Computed values

At the LDA level, 2H-molybdenum ditelluride [P6<sub>3</sub>/mmc, hexagonal] shows a lowest optical phonon at the zone centre (negative if imaginary) of 29.15 cm⁻¹.
At the PBE0 level, orthorhombic ordered InTe<sub>0.5</sub>S<sub>0.5</sub> [Fmmm, orthorhombic] (+1.6% uniaxial strain along [001], other dimensions held) shows a computed smallest direct gap of 1.005 eV.
At the LAK level, hexagonal PbGe [P6<sub>3</sub>mc, hexagonal] shows a computed band gap of 0.00 eV.
At the LDA+SOC level, tetragonal Cu<sub>2</sub>BaAs<sub>2</sub> [I4/mmm, tetragonal] (at 20 GPa) shows a density of states within about 0.2 eV of the Fermi level of 0.273 states/eV per atom.
At the PBEsol+U level, rhombohedral WZrLi<sub>2</sub>O<sub>6</sub> [R3, rhombohedral] shows a computed band gap of 3.03 eV.
According to LDA, CsPb2I5 [I4/mcm] has a volume of 37.1 Å³/atom.
At the LDA level, monoclinic ReW<sub>3</sub>S<sub>2</sub>Se<sub>6</sub> [Pm, monoclinic] (remark: doubtful: it includes the strain energy of another functional's geometry) shows an energy of formation of -0.58 eV/atom.
At the WC level, RuRh [C2/m] (+1.6% biaxial strain in the (100) plane) shows a computed band gap of 0.00 eV.
According to mBJ, monoclinic ordered Ge<sub>1.5</sub>Si<sub>1.5</sub>N<sub>4</sub> [C2, monoclinic] has a computed band gap of 4.01 eV.
According to MACE-MPA-0 (machine-learned potential), tetragonal OsTiSr<sub>2</sub>S<sub>6</sub> [I4/m, tetragonal] has a bulk modulus of 78 GPa.
According to r2SCAN+rVV10, trigonal PtSnVSe<sub>6</sub> [P3m1, trigonal] has a net moment of 0.14 μB/atom.
According to PBE, tetragonal Ni<sub>6</sub>PtPd [P4/mmm, tetragonal] has a computed band gap of 0.00 eV.